First-principles data

HSE06 predicts that substitutional Ca on the Hf site neighboring Cu in an interstitial position in m-HfO2 (charge 0, spin 1/2, about C1 symmetry, nucleus: Hf with 7 O at 2.05 to 2.22 Å and 1 Cu at 2.58 Å, 2.58 Å from the atom with the most spin) has an atomic spin population (Voronoi partitioning) of -0.005 electrons and a d contribution to the site's PAW-sphere spin magnetisation of -0.004 electrons.

r²SCAN on HSE06 geometries gives substitutional Mg on the Hf site neighboring substitutional W on the Hf site in ordered Hf0.5Zr0.5O2 (Pc, #7) (polar orthorhombic phase, Hf and Zr in alternate (001) planes, charge -2, spin 1, about C1 symmetry, nucleus: Hf with 7 O at 2.05 to 2.25 Å, 3.53 Å from the atom with the most spin) an atomic spin population (Voronoi partitioning) of 0.003 electrons.

r²SCAN on HSE06 geometries predicts that substitutional Mn on the Si site in 3C-SiC (F-43m, #216) (3C polytype, charge -1, spin 2, about Cs symmetry, nucleus: Si with 4 C at 1.83 to 1.89 Å, 3.11 Å from the atom with the most spin) has an atomic spin population (Voronoi partitioning) of 0.028 electrons.

PBEsol on HSE06 geometries predicts that substitutional Tc on the Ga site in wurtzite GaN (charge +2, spin 1, about C3v symmetry, nucleus: Tc with 4 N at 1.90 to 1.92 Å, part of the defect and with the most spin) has an atomic spin population (Voronoi partitioning) of 1.288 electrons.

DD-PBE0 on HSE06 geometries gives a substitutional Ga atom neighboring a substitutional S atom in diamond cubic Si (Fd-3m, #227) (charge 0, spin 1/2, about C3v symmetry, nucleus: Si with 4 Si at 2.36 to 2.37 Å, 5.88 Å from the atom with the most spin, mean of 6 alike) (remark: probably depends on the cell's size) an atomic spin population (Voronoi partitioning) of 0.008 electrons.

DD-PBE0 on HSE06 geometries gives substitutional S on the As site neighboring a Ga vacancy in zincblende GaAs (charge -1, spin 1/2, about Cs symmetry, nucleus: Ga with 4 As at 2.43 to 2.48 Å, 2.43 Å from the atom with the most spin, mean of 2 alike) an atomic spin population (Voronoi partitioning) of 0.009 electrons.

DD-PBE0 on HSE06 geometries gives substitutional Nb on the Zr site neighboring substitutional Si on the Zr site in monoclinic ZrO2 (charge 0, spin 1/2, about C1 symmetry, nucleus: Zr with 7 O at 2.03 to 2.36 Å, 3.5 Å from the atom with the most spin) an atomic spin population (Voronoi partitioning) of 0.004 electrons.

HSE06 predicts that a substitutional Co atom in diamond-cubic Ge (Fd-3m, #227) (at the measured lattice, charge -1, spin 1, about C3v symmetry, nucleus: Co with 4 Ge at 2.36 to 2.39 Å, part of the defect and with the most spin) (remark: sensitive to the k-mesh) has an atomic spin population (Voronoi partitioning) of 2.286 electrons, a s-orbital spin population in the atom's PAW sphere of 0.017 electrons, a site-projected net spin of p character (PAW sphere) of 0.047 electrons and a d contribution to the site's PAW-sphere spin magnetisation of 2.102 electrons.

r²SCAN on HSE06 geometries gives substitutional Ge on the Al site neighboring substitutional Ti on the Al site in wurtzite AlN (charge +1, spin 1/2, about Cs symmetry, nucleus: Ti with 4 N at 1.95 to 2.11 Å, part of the defect and with the most spin) an atomic spin population (Voronoi partitioning) of 0.840 electrons.